With HISS, we obtain for the (0 1 0) surface of Ag2Al (Cm, No. 8) (d_slab = 5.8 Å) (remark: doubtful: it includes the strain energy of another functional's geometry) a γ_surf of 0.97 J/m2.

With r2SCAN+SOC, we obtain for the (11-20) surface of SrPt2Si (P6222) (7.2 Å film) (remark: doubtful: it includes the strain energy of another functional's geometry) a γ_surf of 1.45 J/m2.

Calculations on the (1 0 0) surface of ZrCu2Si2 (I4/mmm, No. 139) (d_slab = 9.3 Å) with DFT (PBEsol) yield a γ_surf of 1.97 J/m2.

Calculations on the (010) surface of CdHg4SSe4 (Imm2) (8.6 Å film) with DFT (LDA) (remark: doubtful: it includes the strain energy of another functional's geometry) yield a γ_surf of 0.40 J/m2.

Calculations on the (1 0 0) surface of β-AgGaO2 (d_slab = 5.5 Å) with r2SCAN+rVV10 (remark: doubtful: it includes the strain energy of another functional's geometry) yield a γ_surf of 1.09 J/m2.

With vdW-DF3-opt1, we obtain for the (0 0 1) surface of CoPS (P21/c, No. 14) (d_slab = 13.3 Å) (remark: doubtful: it includes the strain energy of another functional's geometry) a γ_surf of 1.29 J/m2.

With DFT (LDA), we obtain for the (10-10) surface of CaLa2Te3 (P-3m1, No. 164) (d_slab = 3.9 Å) (remark: doubtful: it includes the strain energy of another functional's geometry) a γ_surf of 0.99 J/m2.

Calculations on the (11-20) surface of PdNi3GeSi (P3m1, No. 156) (d_slab = 5.9 Å) with r2SCAN+rVV10 (remark: doubtful: it includes the strain energy of another functional's geometry) yield a γ_surf of 1.92 J/m2.